With LAK on r²SCAN geometries, we obtain for an O atom (of a hydroxyl; neighbours Ga at 1.88 Å (which has 5 O), In at 2.16 Å (6 O), In at 2.63 Å (6 O); H at 0.991 Å; 0.99 Å from the defect) at interstitial H (charge -1; as a hydroxyl; nearest metals Ga at 2.3 Å, Ga at 2.4 Å, In at 2.8 Å, In at 3.0 Å and In at 3.1 Å) in amorphous InGaO_x (In/Ga = 3/1) (remark: such values missed their lab check; a learned potential made the glass; it may ionize in a larger cell; metals trap two of the electrons, and in HSE06 such forms are almost never as stable as charge +1; the sign means little, as η is near 1) a nuclear quadrupole coupling constant C_Q of ¹⁷O of 5.57 MHz and a η (EFG) of 0.90. Calculations on the cleavage of the Si–N bond of the silicon nitride cluster model Si(OH)3-NH2 by HF in aqueous solution (1 further explicit water, etchant at 1 mol/L, associative path) with ωB97M-V/C-PCM//B3LYP-D4 (remark: this method missed its lab check; the change with temperature is unreliable; another of the molecules may react from a side branch more easily; ωB97M-V's Si-N barriers are far below those from measured etch rates) yield a common logarithm of the transition-state theory (TST) rate per bond per second in 1 molar etchant at 80 °C of 6.5. Calculations on one HF molecule on free-standing monolayer h-BN with a triangular 16-atom hole (ten B and six N) whose 12 rim atoms are replaced by O (the relaxed defect's two sides differ, and one is called the upper, in its physisorption well on the upper side) with r²SCAN+rVV10 yield a computed zone-center energy gap in a periodic sheet of 112 atoms of 5.59 eV. Calculations on the reaction N-TaCl4* + N2H4 → N-TaCl3(NHNH2)* + HCl (co-reactant's ligand exchange; following N-H* + TaCl5 → N-TaCl4* + HCl; the grafted Ta is bonded to one N of the surface; one surface proton has also moved) on β-phase Si3N4(0001) at coverages of 6.0 NH2 nm⁻² and 6.0 NH nm⁻² (1.50 nm² cell) with transition-state theory on HSE06-D3(BJ)//r²SCAN+rVV10 (remark: r2SCAN+rVV10 missed its lab check on barriers; a higher saddle may lie on the way; other bonds change too; the products lie above the transition state) yield a common logarithm of the reaction rate in s⁻¹ per open site under 1 Torr of reactant gas at 200 °C of -4.2, a common logarithm of the reaction rate in s⁻¹ per open site under 1 Torr of reactant gas at 300 °C of -3.4, a common logarithm of the reaction rate in s⁻¹ per open site under 1 Torr of reactant gas at 400 °C of -2.9, a log10 of the rate constant (s⁻¹) for reaction from the adsorbed state at 100 °C of -5.4, a log10 of the rate constant (s⁻¹) for reaction from the adsorbed state at 200 °C of -1.9 and a log10 of the rate constant (s⁻¹) for reaction from the adsorbed state at 300 °C of 0.4. With r²SCAN on HSE06 geometries, we obtain for the lutetium-fluorine pair (Lu_Hf–F_O) in monoclinic HfO2 (charge +1, spin 1/2, on the O site with 3 Hf at a mean 2.08 Å, about C1 symmetry, nucleus: O with 3 Hf at 2.06 to 2.17 Å, 2.52 Å from the atom with the most spin) a ¹⁷O NQCC of -3.10 MHz and a Voronoi atomic spin population ρ of 0.194 electrons. With r²SCAN-D4//rev-vdW-DF2, we obtain for solid Sr(C13H22N)2 (C13H22N has SMILES Cc1c(C)c(CCN(C)C)[c-](C)c1C) (molecular crystal, space group R-3c, 6 formula units per primitive cell, hypothetical packing copied from the Ba analogue) (remark: the same calculation in rev-vdW-DF2 missed its lab check on differences between like compounds) a static energy of sublimation ΔE_sub, phonons and molecular vibrations excluded of 141.1 kJ mol⁻¹, a ΔH_sub(298 K) estimated as ΔE_static − 2RT of 136.2 kJ mol⁻¹ and a D4 dispersion correction to the static sublimation energy of 88.2 kJ mol⁻¹. With ωB97M-V//r²SCAN+rVV10, we obtain for WF6 adsorbed on fluorinated α-Al2O3(1-102) with 8.2 terminal F and 8.2 bridging F per nm² (coverage 0.82 per nm², intact) (remark: not checked against measurements; the surface is metastable, as it has a lower form; a bond of the surface opens) an E_slab+ads − E_slab − E_ads,free of -0.96 eV. Calculations on a rhodium substitutional on boron in hafnium boride (HfB2) (P6/mmm, #191) with RPBE on r²SCAN geometries (remark: not checked against measurements; may not be converged with the cell's size) yield a solution energy of Rh relative to bulk Rh and bulk B of 4.20 eV. With r²SCAN, we obtain for a Zn atom (bonded to 5 O; 3.41 Å from the defect) at an O vacancy (charge +2; the missing O was bonded to 1 In, 1 Ga and 2 Zn; nearest metals Zn at 2.1 Å, Zn at 2.3 Å, In at 2.4 Å, Ga at 2.4 Å and Zn at 3.3 Å) in amorphous In-Ga-Zn oxide (In:Ga:Zn = 2:1:3) (remark: not checked against measurements; a learned potential made the glass; without the cell's charged background, about 0.2 eV higher per unit of positive charge; with the core hole its sign may differ) an initial-state Zn 1s core-level binding energy shift relative to the Zn average in the defect-free film of 0.21 eV and an initial-state Zn 1s core-level binding energy shift relative to the same atom in the defect-free structure of 0.32 eV. Calculations on the manganese-aluminum pair (Mn_Ga–Al_Ga) in wurtzite GaN (charge 0, spin 2, about Cs symmetry, nucleus: Mn with 4 N at 1.95 to 2.02 Å, part of the defect and with the most spin) with r²SCAN on HSE06 geometries (remark: transition-metal guests' couplings missed their lab check; the orbital term is left out, and may be large) yield an A_iso(⁵⁵Mn) of -71.4 MHz and a ⁵⁵Mn dipolar HFC constant (A∥ − A_iso)/2 of 18.7 MHz. With GGA-PBEsol, we obtain for a single W adatom on Mo(110) with Pb in a quarter of its top layer (remark: the same calculation in r2SCAN+rVV10 missed its lab check on metal adatoms; the adatom is metastable, as it's lower once it enters or rearranges the surface; the added element's arrangement is assumed) an atomic adsorption energy with respect to the isolated atom (negative means binding) of -6.470 eV. Calculations on an ordered monolayer of the thiol C6HF5S (R-SH → RS* + H*, R = pentafluorophenyl, H* on a surface anion) on clean rutile SnO2 (110) surface (1.86 molecules per nm², 2 per cell) with rev-vdW-DF2 (remark: not checked against measurements; sensitive to the slab's thickness) yield a reaction energy per molecule relative to the uncoated surface and gas-phase molecules (negative = favorable) of -2.35 eV and a ΔE_rxn per unit area (vs uncoated surface + gas, negative if exothermic) of -4.4 eV/nm².